[r2SCAN] Ti2GaC MAX phase (space group P63/mmc), dilute Be solute: solution energy of Be on the C site = 2.55 eV, C-site substitutional solution enthalpy of Be at solute saturation = 2.74 eV, Be_C defect relaxation volume ΔV_rel = 6.2 Å³